DFT results

We ran r2SCAN on the (11-20) surface of BeTe [P63mc] and found that its ionisation energy is 5.6 eV. We ran r2SCAN+rVV10 on the (103) surface of Al3SbP2 [P-421m] and found that its ionisation energy is 5.4 eV. We ran r2SCAN+rVV10 on the (010) surface of Ra2Ta2O7 [Cmcm] and found that its ionisation energy is 7.2 eV. When the (3-2-12) surface of NaSr6O6F [R-3] is calculated with PBEsol, the ionisation energy is 3.6 eV. We ran r2SCAN+U+rVV10 on the (0 0 1) surface plane of NaNi2AlO6 [#10] (no spin) and found that its ionisation energy is 6.9 eV. We ran r2SCAN+rVV10 on the (010) surface of InGaTe3 [Cc] and found that its ionisation energy is 5.2 eV. When the (1 1 0) surface plane of calcium indate (CaIn2O4) [#91] is calculated with r2SCAN, the ionisation energy is 5.4 eV.